Calculated properties

Th2LaO4N in Cm by r2SCAN → ρ 8.27 g/cm3, E_hull (compound itself excluded from the hull) 74 meV per atom, cohesive energy Ec 7.43 eV/atom
WLa2N2 in P4/nmm by r2SCAN → ρ 8.97 g/cm3, E_hull (compound itself excluded from the hull) 146 meV per atom, cohesive energy Ec 6.15 eV/atom, total density of states (TDOS) at EF 0.30 per eV per atom
PdF4 in I41/a by r2SCAN → ρ 4.91 g/cm3, E_hull (compound itself excluded from the hull) 94 meV per atom, cohesive energy Ec 2.79 eV/atom
YRhTe in P63mc by r2SCAN+rVV10 → ρ 8.20 g/cm3, cohesive energy Ec 5.36 eV/atom, total density of states (TDOS) at EF 0.135 per eV per atom
wurtzite cadmium oxide in P6_3mc by r2SCAN → ρ 6.56 g/cm3, E_hull (compound itself excluded from the hull) 78 meV per atom, cohesive energy Ec 3.13 eV/atom; vs experiment: CdO (Fm-3m): density 8.238 g/cm³; CdO (rocksalt, Fm-3m): cohesive energy 3.2 eV per atom
AlFeO3 in R-3 by r2SCAN+U → ρ 4.63 g/cm3, E_hull (compound itself excluded from the hull) 37 meV per atom
ScSmRb2Te4 in R-3m by PBEsol → ρ 5.20 g/cm3
Sn3Sc5 in P6_3/mcm by r2SCAN → ρ 5.15 g/cm3, E_hull (compound itself excluded from the hull) -82 meV per atom, cohesive energy Ec 4.49 eV/atom, total density of states (TDOS) at EF 0.62 per eV per atom
MnCoSi2N4 in I-4 by r2SCAN → ρ 4.56 g/cm3, E_hull (compound itself excluded from the hull) 17 meV per atom, cohesive energy Ec 5.43 eV/atom
MnSbS2Cl in Pnma by r2SCAN+rVV10 → ρ 4.22 g/cm3, E_hull (compound itself excluded from the hull) -29 meV per atom, cohesive energy Ec 3.65 eV/atom
MnNiS2 in R-3m by r2SCAN → ρ 4.77 g/cm3, cohesive energy Ec 4.21 eV/atom
ReKI6 in P-1 by r2SCAN+rVV10 → ρ 5.44 g/cm3, cohesive energy Ec 2.61 eV/atom, total density of states (TDOS) at EF 0.082 per eV per atom
PrRu3Si2 in P6/mmm by PBE → ρ 8.28 g/cm3, total density of states (TDOS) at EF 1.01 per eV per atom
In2Pt3Zr3Te in Imm2 by PBE → ρ 10.12 g/cm3, cohesive energy Ec 5.57 eV/atom
Y2SrS4 in Cmcm by r2SCAN → ρ 3.76 g/cm3, E_hull (compound itself excluded from the hull) 14 meV per atom, cohesive energy Ec 5.57 eV/atom; vs experiment: Y2SrS4 (Th3P4 type, I-43d): density 4.25 g/cm³ (X-ray density)
Os2VGa in Fm-3m by r2SCAN → ρ 15.29 g/cm3, cohesive energy Ec 6.25 eV/atom, total density of states (TDOS) at EF 0.17 per eV per atom
D019 SnTi3 in P6_3/mmc by r2SCAN → ρ 6.11 g/cm3, E_hull (compound itself excluded from the hull) 27 meV per atom, cohesive energy Ec 4.64 eV/atom, total density of states (TDOS) at EF 1.07 per eV per atom; vs experiment: density 6 g/cm³
RbCsO in P-62m by r2SCAN+rVV10 → ρ 5.17 g/cm3, E_hull (compound itself excluded from the hull) 32 meV per atom, cohesive energy Ec 2.61 eV/atom
MoReO4Cl2 in P21/m by r2SCAN+rVV10 → ρ 4.13 g/cm3, E_hull (compound itself excluded from the hull) 65 meV per atom, cohesive energy Ec 5.11 eV/atom
CoBaTeO6 in P6_322 by r2SCAN+U → ρ 5.39 g/cm3, E_hull (compound itself excluded from the hull) 0 meV per atom
BaSn2 in P-3m1 by LDA → ρ 6.25 g/cm3, total density of states (TDOS) at EF 0.08 per eV per atom
MoTeS in P21/m by r2SCAN+D4 → ρ 6.27 g/cm3, E_hull (compound itself excluded from the hull) 19 meV per atom, total density of states (TDOS) at EF 0.35 per eV per atom
MgAc2Sb4 in I-4m2 by r2SCAN+rVV10 → ρ 7.00 g/cm3, E_hull (compound itself excluded from the hull) 14 meV per atom, cohesive energy Ec 3.92 eV/atom, total density of states (TDOS) at EF 0.25 per eV per atom
CoK2O3 in Cm by r2SCAN+rVV10 → ρ 2.93 g/cm3, cohesive energy Ec 4.04 eV/atom
PdNiK2F6 in P4/m by r2SCAN+U → ρ 4.20 g/cm3
NaBa2NbO4(O2) in Imm2 by r2SCAN → ρ 5.09 g/cm3, E_hull (compound itself excluded from the hull) 81 meV per atom, cohesive energy Ec 5.44 eV/atom
InNiTb in P-62m by PBE → ρ 8.97 g/cm3, E_hull (compound itself excluded from the hull) -14 meV per atom, total density of states (TDOS) at EF 0.90 per eV per atom
HgCuK4O4 in Imma by r2SCAN+rVV10 → ρ 3.51 g/cm3, cohesive energy Ec 3.11 eV/atom, total density of states (TDOS) at EF 0.149 per eV per atom
sulfur hexachloride in I-4 by r2SCAN+D4 → ρ 2.00 g/cm3, E_hull (compound itself excluded from the hull) 12 meV per atom
PdLi2Si in F-43m by r2SCAN → ρ 4.78 g/cm3, cohesive energy Ec 3.52 eV/atom, total density of states (TDOS) at EF 0.32 per eV per atom
SnLi2Se3 in Imm2 by r2SCAN+rVV10 → ρ 4.07 g/cm3, E_hull (compound itself excluded from the hull) 7 meV per atom, cohesive energy Ec 3.41 eV/atom; vs experiment: SnLi2Se3 (monoclinic): density 4.078 g/cm³ (single crystal, calculated from X-ray cell)
TaAu2CsTe4 in P2 by r2SCAN → ρ 6.46 g/cm3, cohesive energy Ec 3.60 eV/atom